According to r2SCAN+rVV10, Sr-substituted m-phase ZrO<sub>2</sub> (P21/c) with a Sr cation fraction of 3.12% and a compensating O-vacancy fraction of 1.56% (clamped to the polar phase's (001) plane at +1% biaxial strain, in its own lowest orientation, one quasi-random Zr31SrO63 cell) has a mean q<sub>B</sub>(Sr) of 1.59 e, a mean q<sub>B</sub>(Zr) of 2.68 e and a mean q<sub>B</sub>(O) of -1.34 e. At the r2SCAN+rVV10 level, monoclinic (P21/c) ZrO2 with Sr on 6.25% of the cation sites and compensating vacancies on 3.12% of the O sites, with the dopants filling adjacent cation planes in turn, normal to the polar phase's b axis (stress-free, Zr30Sr2O62 cell) shows a mean q<sub>B</sub>(Sr) of 1.59 e, a mean q<sub>B</sub>(Zr) of 2.67 e and a mean q<sub>B</sub>(O) of -1.34 e. According to r2SCAN+rVV10, polar Pca2₁ HfO<sub>2</sub> containing Sr on 3.12% of cation sites together with compensating O-site vacancies on 1.56% of O sites ((111) film at -2% biaxial strain, one quasi-random Hf31SrO63 cell) has a mean q<sub>B</sub>(Sr) of 1.58 e, a mean q<sub>B</sub>(Hf) of 2.72 e and a mean q<sub>B</sub>(O) of -1.36 e. At the r2SCAN+rVV10 level, tetragonal P42/nmc Hf<sub>0.5</sub>Zr<sub>0.5</sub>O<sub>2</sub> with Sr substituting 6.25% of the cation sites and charge-compensating vacancies on 3.12% of the O sites (clamped to the polar phase's (001) plane at 0% biaxial strain, in its own lowest orientation, one quasi-random Hf15Zr15Sr2O62 cell) (remark: the tetragonal cell is distorted, and is tetragonal only on average) shows a mean q<sub>B</sub>(Sr) of 1.60 e, a mean q<sub>B</sub>(Hf) of 2.72 e, a mean q<sub>B</sub>(Zr) of 2.69 e and a mean q<sub>B</sub>(O) of -1.36 e. According to r2SCAN+rVV10, antipolar orthorhombic (Pbca) HfO2 with Sr on 6.25% of the cation sites and compensating vacancies on 3.12% of the O sites, with the dopants filling adjacent cation planes in turn, normal to the polar phase's b axis (stress-free, Hf30Sr2O62 cell) has a mean q<sub>B</sub>(Sr) of 1.60 e, a mean q<sub>B</sub>(Hf) of 2.72 e and a mean q<sub>B</sub>(O) of -1.37 e.